DFT results

tetragonal Al$_{3}$P$_{2}$As (No. 115), at 2 GPa
functional: DD-RSH-CAM
calculated VBM–CBM gap: 2.2 eV

orthorhombic VP (No. 63)
functional: r²SCAN
frequency of the lowest Γ-point optical mode (negative values denote imaginary frequencies): 155.4 1/cm

rhombohedral Ge$_{3}$Sb$_{2}$Se$_{2}$Te$_{4}$ (No. 160)
functional: LDA
formation enthalpy: -0.1 eV/atom

hexagonal ZnNb$_{4}$SiC$_{2}$ (No. 187)
functional: PBEsol
electronic density of states near the Fermi level (within about 0.2 eV): 0.437 states/eV per atom
G$_{VRH}$: 95.23 GPa
modulus of elasticity (Hill average): 244.8 GPa
stiffness matrix element C11: 303.9 GPa
stiffness matrix element C12: 126.8 GPa
stiffness matrix element C13: 148.6 GPa

orthorhombic ZnCdSSe (No. 31)
functional: PBEsol
formation enthalpy: -0.7 eV/atom

tetragonal RuRb$_{2}$ClBr$_{5}$ (No. 107)
functional: PBEsol
total magnetic moment per atom: 0.2 μB/atom

trigonal Sc$_{2}$C (No. 164), +1% biaxial strain in the (0001) plane, other dimensions held
functional: PBEsol
electronic density of states near the Fermi level (within about 0.2 eV): 0.950 states/eV per atom
average Fermi velocity: 2.095 10⁵ m/s
strain energy: 2.763 meV/atom
average in-plane stress (tensile positive): 2.405 GPa

orthorhombic Be$_{2}$PN$_{3}$ (No. 36)
functional: r²SCAN
calculated minimum direct band gap: 5.713 eV

hexagonal Au$_{3}$Pt (No. 187)
functional: r²SCAN
basal-plane ρλ: 7.949 10⁻¹⁶ Ω m²
bulk resistivity × MFP, c direction: 12.78 10⁻¹⁶ Ω m²

hexagonal GeSe$_{2}$ (No. 186), on the lattice of SnSe2
functional: r2SCAN+rVV10
electronic density of states near the Fermi level (within about 0.2 eV): 0.197 states/eV per atom

CoPtO$_{2}$ delafossite, +2.4% biaxial strain in the (0001) plane
functional: PET-MAD-S 1.6 (machine-learned potential)
volume per atom: 11 Å³/atom

hexagonal InZr$_{2}$N (No. 194), -1.5% biaxial strain in the (0001) plane
functional: r²SCAN
frequency of the lowest Γ-point optical mode (negative values denote imaginary frequencies): 65.67 1/cm